Computed values

Calculations on SrY3HfN5 (C2/m) with DFT (r2SCAN) yield a magnetic moment of 0.00 μ_B/atom.